Computed values

the Bethe-Salpeter equation (on r2SCAN's bands, from G0W0's gap) predicts that HfZr₃O₈ (space group P1, No. 1) has a theoretical excitation energy of the lowest bright exciton (using the G0W0 quasiparticle gap) of 5.49 eV.

the Bethe-Salpeter equation (on r2SCAN's bands, from G0W0's gap) gives NdBiAl₂O₆ (space group Imm2, No. 44) (remark: 4f levels left out) a theoretical excitation energy of the lowest bright exciton (using the G0W0 quasiparticle gap) of 4.71 eV.

the Bethe-Salpeter equation (on r2SCAN's bands, from G0W0's gap) predicts that α-magnesium pyrovanadate has a theoretical excitation energy of the lowest bright exciton (using the G0W0 quasiparticle gap) of 3.93 eV.

the Bethe-Salpeter equation (on r2SCAN's bands, from G0W0's gap) predicts that alpha-Bi2O3 (space group P21/c) has a theoretical excitation energy of the lowest bright exciton (using the G0W0 quasiparticle gap) of 3.48 eV.

the Bethe-Salpeter equation (on r2SCAN's bands, from G0W0's gap) gives Na₅AsSe₄Br₂ (space group Amm2, No. 38) (gap: G0W0) a theoretical excitation energy of the lowest bright exciton (using the G0W0 quasiparticle gap) of 3.05 eV.

the Bethe-Salpeter equation (on r2SCAN's bands, from G0W0's gap) predicts that NaC₆O₃N₃H₁₅Br (space group P31c, No. 159) has a theoretical excitation energy of the lowest bright exciton (using the G0W0 quasiparticle gap) of 6.58 eV.

the Bethe-Salpeter equation (on r2SCAN's bands, from G0W0's gap) predicts that monocalcium gallate (CaGa₂O₄) (space group P2₁, No. 4) (gap: G0W0) has a theoretical excitation energy of the lowest bright exciton (using the G0W0 quasiparticle gap) of 5.23 eV.

the Bethe-Salpeter equation (on r2SCAN's bands, from G0W0's gap) gives PrBO3 (space group Pnma) (remark: 4f levels left out) a theoretical excitation energy of the lowest bright exciton (using the G0W0 quasiparticle gap) of 6.81 eV.

the Bethe-Salpeter equation (on r2SCAN's bands, from G0W0's gap) gives A-type neodymia (remark: 4f levels left out) a theoretical excitation energy of the lowest bright exciton (using the G0W0 quasiparticle gap) of 5.76 eV.

the Bethe-Salpeter equation (on r2SCAN's bands, from G0W0's gap) gives magnesium zirconium trioxide (MgZrO₃) (space group R3c, No. 161) a theoretical excitation energy of the lowest bright exciton (using the G0W0 quasiparticle gap) of 6.23 eV.

the Bethe-Salpeter equation (on r2SCAN's bands, from G0W0's gap) gives SrCaTi₂Ge₂O₁₀ (space group P2₁, No. 4) a theoretical excitation energy of the lowest bright exciton (using the G0W0 quasiparticle gap) of 4.26 eV.

the Bethe-Salpeter equation (on r2SCAN's bands, from G0W0's gap) gives ZnTa2O6 (space group Imm2) a theoretical excitation energy of the lowest bright exciton (using the G0W0 quasiparticle gap) of 4.67 eV.